Q: What does HSE06 on r2SCAN geometries give for an O atom (bonded to 3 In; 2.62 Å from the defect) at an O vacancy holding one H (charge +1; as H on metal; the missing O was bonded to 4 In; nearest metals In at 2.2 Å, In at 2.3 Å, In at 2.3 Å, In at 2.4 Å and In at 3.6 Å) in amorphous In-Ga-O with In:Ga = 3:1 (remark: such values missed their lab check; a learned potential made the glass)?
A: The ¹⁷O quadrupole coupling constant (C_Q) is 5.47 MHz.

Task: estimate the HSE06-D3//r2SCAN+rVV10 result for a single N atom on AlN(0001) whose outermost Al atoms carry OH (75%) and H2O (25%) (coverage 1.00 per nm²) (remark: not checked against measurements; the slab has an unscreened polarization field; the surface is metastable, as it has a lower form; at best metastable, as a reacted form is lower in r2SCAN+rVV10).
Answer: E_slab+ads − E_slab − E_ads,free -0.07 eV and E(adsorbate/surface) − E(surface) − ½E(N2) 4.83 eV

Q: What does harmonic transition-state theory on r2SCAN+rVV10//rev-vdW-DF2 give for the reaction SiH3CH3* → CH3* + SiH3* on Si-terminated MnP-type RhSi(011) (axes b < a < c) precovered with 20.2 Rh per nm² (1.58 nm² cell) (remark: the same calculation in rev-vdW-DF2 missed its lab check on clean surfaces' barriers; the path may rise further; only an estimate, as no saddle converged; further bonds break past the saddle)?
A: The log10 of the backward rate constant in site⁻¹ s⁻¹ at 300 °C and unit coverages is -2.2 and the log10 γ at 300 °C, γ = reaction probability per gas-surface collision is 0.0.

Q: What does a mean-field microkinetic model on RPBE//rev-vdW-DF2 (worse than guessing on published processes) give for Mo5Si3-on-Mo5Si3(110) thermal ALD (Si-terminated starting surface, Mo(CO)6 pulse then SiH3Cl pulse) (doses: 10 Pa for 2 s then 100 Pa for 10 s, with 5 s purges) (remark: this model missed its lab check; growth from the precursor alone may be false; the model has no sink for the precursor's carbon, so any that stays limits growth; some by-products' volatility is assumed; no growth of Mo5Si3; that may be false, as this functional puts deposition too far uphill)?
A: The net growth per cycle of molybdenum at a deposition temperature of 400 °C is 0.00 atoms/nm² and the net growth per cycle of silicon at a deposition temperature of 400 °C is 0.00 atoms/nm².